According to r2SCAN, Ba₂ZrNbO₆ in R-3m has a bulk modulus B_0 of 129 GPa.

At the r2SCAN level, NaYRu3Si3 in P4/nmm shows a heat of formation of -0.75 eV atom⁻¹.

According to r2SCAN, Ti₃TaO₃N(012) in Pmm2 has an E_surf of 2.12 J/m².

At the r2SCAN level, PbY₈Ta₃O₂₁(11-1) in C2 (remark: may be polar) shows an E_surf of 1.21 J/m².

According to r2SCAN, W₂Ge in P4/nmm has a bulk modulus B_0 of 244 GPa.

According to r2SCAN, CaInN in P4/nmm (wavelength: 633, thickness: 10) has a yellowness (b*) of 8, a chroma C* of 8, a flat-surface solar absorptance of 47 %, a visible light transmission (VLT) at 10 nm film thickness of 57 %, a photon-energy span of the hyperbolic band of 1.49 eV and a reflectance contrast between polarisations at 633 nm of 9 points.

According to r2SCAN+rVV10, GeTa₁₀Mo₆Se₃₁ in R3m has a theoretical density of 7.84 g cm⁻³, a formation energy with respect to competing phases of 44 meV/atom, an energy of cohesion of 5.13 eV atom⁻¹ and a density of states at the Fermi level of 0.32 per eV per atom.

According to HSE06, K3CaHP2O8 in C2/m has a calculated band gap E_g of 6.91 eV.

According to HSE06+D3, MnSnAs₂ in I-42d has an average volume per atom of 25.6 Å³/atom.

According to band alignment in G0W0 (on r2SCAN's bands), ordered Ga₀.₂₅Al₀.₇₅N(10-10) in P6₃mc (against: CdTe) has a G0W0 ionization potential of 7.46 eV, an electron affinity χ at the G_0W_0 level of 2.08 eV, a G0W0 conduction band offset relative to CdTe for the most stable surface of 2.41 eV, a VBO for holes coming from CdTe (G₀W₀, most stable face) of 1.17 eV and a lower of the electron and hole barriers from CdTe (G0W0) of 1.17 eV.

According to r2SCAN, MgPtTeO₆ in P6₃22 has a net magnetization of 0.00 Bohr magnetons per atom.

According to HSE06, HfTi2O6 in I41/amd has a heat of formation of -3.32 eV atom⁻¹.